cubic MoNi$_2$Cu (space group Fm$\bar{3}$m); DFT-r2SCAN; ΔE$_f$: 0.14 eV atom⁻¹